Calculated properties

formula	space group	case	method	formation energy [eV/atom]
FeSc₂Ge₂	C2/m	-	r2SCAN	-0.68
Bi3O2SeSI	P4nc	-	r²SCAN+rVV10	-0.87
tulameenite (CuPt₂Fe)	-	-	r2SCAN	-0.31
Ni3Mn2Mo3N8	Cm	-	r2SCAN	-0.36
CuRu2I6	Cm	-	r2SCAN	-0.14
ordered Ge₀.₅Si₂.₅N₄	Pm	-	r2SCAN	-1.08
SnV2I6	R3m	-	r²SCAN+rVV10	-0.72
PbBaRbF₅	Cc	-	r²SCAN+U	-3.20
Li4Pb12SiO16	I-43m	-	r2SCAN	-1.42
Li₄Cs₈Ge₁₂SbAs₃	R3	-	r2SCAN	-0.39
Ti₁₅InO₃₂	Amm2	-	r²SCAN+U	-3.16
Li₆Si₂O₇	R3̄	-	r2SCAN	-2.51
Sr₂NaSbTe	P4/nmm	-	r²SCAN+rVV10	-1.40
ordered In₁.₀₆₂₅Al₀.₉₃₇₅O₃	P1̄	-	r2SCAN	-2.47
HfCoP	Pnma	-	r2SCAN	-1.10
AcVO4	Pnma	-	r²SCAN+rVV10	-3.32
ZrMg₂Ba₁₂As₈Te₄	P2	-	r²SCAN+rVV10	-1.51
BaLuGaO2S2	Pnma	-	r²SCAN+rVV10	-2.42
Ga₉Ge₂SiBiAs₅	Cm	-	r2SCAN	-0.16
BiCe₃O₄	P4/mmm	-	revTPSS	-2.96
Zr₂CN	P4/mmm	-	r2SCAN	-1.52
BiCe₇O₁₆	Fm3̄m	-	r2SCAN	-3.35
spinel Ge₂SiN₄	-	-	r2SCAN	-0.32
Sc₃₁As₁₀S₃₀	P1̄	-	r²SCAN+rVV10	-2.01
CuNaO₂	P2₁/c	-	r²SCAN+U+rVV10	-1.14
InBaI₃	Pnma	-	r2SCAN	-1.45
Ag2CuPO4	P1	no spin	r2SCAN	-1.25
(NH4)3CsSn4Cl12	P1	-	r²SCAN+rVV10	-1.00
Th₂MnN₃	Immm	-	r²SCAN+rVV10	-1.64
NiGeSi₂P₄	I4̄2m	-	r2SCAN	-0.24
In₄Mg₁₉Ba₆	F4̄3m	-	BEEF-vdW	-0.16
GaNi₂La	Pmma	-	r2SCAN	-0.51